DFT results

When Cu(111) (Fm-3m) grown on ZnSiAs2(110) (I-42d) is calculated with r²SCAN+rVV10 (remark: this method failed a lab check: work of separation), the work of separation W_sep is 1.89 J/m^2.

When Sr(0001) (P63/mmc) grown on Ba4As2O(001) (I4/mmm) is calculated with r²SCAN+rVV10 (remark: this method failed a lab check: work of separation), the work of separation W_sep is 0.530 J/m^2.

When P42/mnm V8N(110) on I-42d AgAlSe2(101) is calculated with r²SCAN+rVV10, the shortest distance across the interface is 2.43 Å and the interface dipole barrier is -0.685 eV.

When Cu2CdSnTe4(101) (I-42m) deposited on GaN(11-20) (P63mc) is calculated with r²SCAN+rVV10 with HSE06 band edges, the band offset VBM(Cu2CdSnTe4) − VBM(GaN) is 1.89 eV and the band offset CBM(Cu2CdSnTe4) − CBM(GaN) is -0.795 eV.